rhombohedral CdInAsS (R3m) by G0W0@r2SCAN (with r2SCAN's spin-orbit coupling added) → calculated E_g^dir (G0W0+SOC) 0.84 eV, calculated G0W0+SOC direct–fundamental gap difference 0.00 eV
rock-salt calcium sulphide by G0W0@r2SCAN → calculated E_g^dir (G0W0+SOC) 5.33 eV, calculated G0W0+SOC direct–fundamental gap difference 0.91 eV
monoclinic Hg5Re2O10 (P21/c) by G0W0@r2SCAN (with r2SCAN's spin-orbit coupling added) → calculated E_g^dir (G0W0+SOC) 3.15 eV, calculated G0W0+SOC direct–fundamental gap difference 0.25 eV
CuAu-type InGaAs2 by G0W0@r2SCAN (with r2SCAN's spin-orbit coupling added) → calculated E_g^dir (G0W0+SOC) 0.54 eV, calculated G0W0+SOC direct–fundamental gap difference 0.00 eV
orthorhombic lutetium(III) telluride (Fddd) by G0W0@r2SCAN (with r2SCAN's spin-orbit coupling added) → calculated E_g^dir (G0W0+SOC) 1.21 eV, calculated G0W0+SOC direct–fundamental gap difference 0.00 eV
tetragonal CdSb2 (I4122) by G0W0@r2SCAN (with r2SCAN's spin-orbit coupling added) → calculated E_g^dir (G0W0+SOC) 0.56 eV, calculated G0W0+SOC direct–fundamental gap difference 0.24 eV
orthorhombic Sr3AsP (Pnma) by G0W0@r2SCAN (with r2SCAN's spin-orbit coupling added) → calculated E_g^dir (G0W0+SOC) 1.77 eV, calculated G0W0+SOC direct–fundamental gap difference 0.00 eV
monoclinic Cd2ZnTe3 (Cc) by G0W0@r2SCAN (with r2SCAN's spin-orbit coupling added) → calculated E_g^dir (G0W0+SOC) 1.72 eV, calculated G0W0+SOC direct–fundamental gap difference 0.00 eV
2H-molybdenum(IV) sulfide by G0W0@r2SCAN (with r2SCAN's spin-orbit coupling added) → calculated E_g^dir (G0W0+SOC) 2.02 eV, calculated G0W0+SOC direct–fundamental gap difference 0.62 eV
rock-salt barium monoxide (Fm-3m) by G0W0@r2SCAN (with r2SCAN's spin-orbit coupling added) → calculated E_g^dir (G0W0+SOC) 3.81 eV, calculated G0W0+SOC direct–fundamental gap difference 0.00 eV
Al2AsP (P-4m2) by G0W0@r2SCAN (with r2SCAN's spin-orbit coupling added) → calculated E_g^dir (G0W0+SOC) 2.44 eV, calculated G0W0+SOC direct–fundamental gap difference 0.21 eV
Mg2GeSiN4 (Pc) by G0W0@r2SCAN (with r2SCAN's spin-orbit coupling added) → calculated E_g^dir (G0W0+SOC) 5.70 eV, calculated G0W0+SOC direct–fundamental gap difference 0.21 eV
RbAlSi3O8 (P-1) by G0W0@r2SCAN (with r2SCAN's spin-orbit coupling added) → calculated E_g^dir (G0W0+SOC) 8.73 eV, calculated G0W0+SOC direct–fundamental gap difference 0.08 eV
tetragonal BiAlTeCl4 (I-4) by G0W0@r2SCAN (with r2SCAN's spin-orbit coupling added) → calculated E_g^dir (G0W0+SOC) 2.33 eV, calculated G0W0+SOC direct–fundamental gap difference 0.02 eV
tetragonal magnesium indium telluride (I-4) by G0W0@r2SCAN (with r2SCAN's spin-orbit coupling added) → calculated E_g^dir (G0W0+SOC) 2.09 eV, calculated G0W0+SOC direct–fundamental gap difference 0.00 eV
MgTiN2 (R-3m) by G0W0@r2SCAN → calculated E_g^dir (G0W0+SOC) 2.52 eV, calculated G0W0+SOC direct–fundamental gap difference 1.20 eV